DFT results

## bare Co(0001) surface, ordered monolayer of the thiol C11H25NS (R-SH → RS* + ½ H2, R = 11-aminoundecyl), 5.44 × 10¹⁴ molecules/cm², 2 per cell
rev-vdW-DF2 results
remark: not checked against measurements; uncertain by about 0.2 μB
ΔM_spin of the FM slab upon adsorption: -0.4 μB per molecule

## bare Ni(111) surface, ordered monolayer of the phosphonic acid C11H26NO3P (R-PO(OH)2 → RPO3H* + ½ H2, R = 11-aminoundecyl), 3.21 × 10¹⁴ molecules/cm², 1 per cell
BEEF-vdW on rev-vdW-DF2 geometries results
remark: not checked against measurements; uncertain by about 0.2 μB
ΔM_spin of the FM slab upon adsorption: 0.3 μB per molecule